DFT results

Compound & System & Functional & Remark & Result \\
\hline
solid ZrBr4 & molecular crystal, space group Pa-3, 8 formula units per primitive cell, hypothetical packing copied from the Ti analogue & rev-vdW-DF2 & the real compound may be bridged, and far less volatile & d_avg(Zr–Br) 2.478 Å; shortest intermolecular Br···Br distance 3.96 Å \\
free-standing defect-free h-BN monolayer with one W adatom, at 2% biaxial tensile strain & adsorption site, 72-atom periodic sheet & HSE06+rVV10 on r²SCAN+rVV10 geometries & - & highest occupied level relative to vacuum on the atom side -4.31 eV; LUMO level, with the atom-side vacuum level as zero -2.30 eV \\